## β-Ga2O3, V_Ga-Al_Ga pair, charge -1, spin 1, on the Ga site with 4 O at a mean 1.84 Å and the Ga site with 4 O at a mean 1.84 Å, about C2h symmetry, nucleus: Ga with 6 O at 1.92 to 2.11 Å, 3.46 Å from the atom with the most spin, mean of 2 alike
r2SCAN on HSE06 geometries results
remark: the isotropic part lacks core polarization; in a test radical the isotropic part was over 25% off the all-electron value
gallium-69 contact hyperfine constant: -1.79 MHz
axial hyperfine coupling constant b of ⁶⁹Ga (with A∥ = a + 2b): 0.21 MHz

## wurtzite GaN (space group P63mc, No. 186), N_i-Al_Ga pair, charge +2, spin 1/2, about C1 symmetry, nucleus: Ga with 4 N at 1.94 to 1.96 Å, 3.95 Å from the atom with the most spin
PBEsol on HSE06 geometries results
remark: the isotropic part lacks core polarization
gallium-69 contact hyperfine constant: -7.87 MHz
axial hyperfine coupling constant b of ⁶⁹Ga (with A∥ = a + 2b): 0.53 MHz

## InGaZnO4 (space group P2/m, No. 10), P_O, Ga and Zn ordered in rows, charge +2, spin 1/2, on the O site with 2 Ga and 2 Zn at a mean 2.03 Å, about C1 symmetry, nucleus: Ga with 4 O at 1.85 to 2.18 Å and 1 P at 2.32 Å, 2.32 Å from the atom with the most spin
r2SCAN on HSE06 geometries results
remark: this charge is never the stable one; the isotropic part lacks core polarization; in a test radical the isotropic part was over 25% off the all-electron value
gallium-69 contact hyperfine constant: 2.52 MHz
axial hyperfine coupling constant b of ⁶⁹Ga (with A∥ = a + 2b): 7.70 MHz